DFT results

AuAg4Al (010) surface (Cmmm, No. 65), 18.8 Å thick film
functional: MACE-MPA-0 (machine-learned potential)
surface energy per unit area: 0.87 J/m²

HfMo2N3 (10-10) surface (P6322, No. 182), 4.3 Å thick film
functional: r2SCAN
surface energy per unit area: 2.62 J/m²

In2Ga2AlN5 (C2), (100) surface, 3.7 Å film
functional: PET-OMat-S (machine-learned potential)
surface energy per unit area: 1.99 J/m²

Y3Sc2 (11-20) surface (R-3m, No. 166), 3.4 Å thick film
functional: HSEsol
remark: doubtful: it includes the strain energy of another functional's geometry
surface energy per unit area: 1.31 J/m²

La2Pd2Sn (P4/mbm), (100) surface, 7.8 Å film
functional: r2SCAN+SOC
surface energy per unit area: 1.13 J/m²

PbTe2 (100) surface (I4/mcm, No. 140), 10.3 Å thick film
functional: PET-MAD-S 1.6 (machine-learned potential)
surface energy per unit area: 0.29 J/m²

Ru2AlP (100) surface (Cmcm, No. 63), 6.1 Å thick film
functional: r2SCAN
surface energy per unit area: 2.12 J/m²

SrZn2GeSi (100) surface (I4mm, No. 107), 4.3 Å thick film
functional: PET-OMAD-S (machine-learned potential)
surface energy per unit area: 0.86 J/m²